Calculated properties

Formula & Space group & Theory & Remark & net magnetic moment μ [μB per atom] \\
\hline
monoclinic Ba$_{2}$CdAs$_{2}$ & No. 6 & r2SCAN & - & 0.00 \\
triclinic copper titanate & No. 1 & r2SCAN+U & - & 0.00 \\
hexagonal silicon sesquioxide & No. 182 & r2SCAN & - & 0.00 \\
monoclinic MgIn$_{2}$GeAsP$_{3}$ & No. 8 & HSE06 & - & 0.00 \\
monoclinic CuHg$_{3}$O$_{4}$ & No. 15 & r2SCAN+U & - & 0.00 \\
hexagonal PbCoSiO$_{4}$ & No. 173 & r2SCAN+U & the magnetic order is undecided & 0.00 \\
triclinic Ti$_{3}$Ta$_{3}$N$_{7}$ & No. 1 & PBEsol & - & 0.00 \\
rhombohedral Li$_{3}$TlF$_{6}$ & No. 146 & r2SCAN+rVV10 & - & 0.00 \\
ScCuGe & P-62m & r2SCAN & - & 0.00 \\
tetragonal Ga$_{2}$Ge$_{2}$Se & No. 141 & r2SCAN & - & 0.00 \\
orthorhombic MgAl$_{2}$Ti$_{3}$O$_{10}$ & No. 38 & r2SCAN & - & 0.00 \\
orthorhombic HfSnO$_{4}$ & No. 65 & PBEsol & - & 0.00 \\
Nb12RhGe3 & Fm-3 & r2SCAN & - & 0.00 \\
TbNi₄P₂ & No. 136 & r2SCAN & 4f moments left out & 0.00 \\
rhombohedral InGaO$_{2}$ & No. 160 & HSE06+D3 & - & 0.00 \\
tetragonal Ca$_{2}$AuIn$_{8}$ & No. 123 & r2SCAN & - & 0.00 \\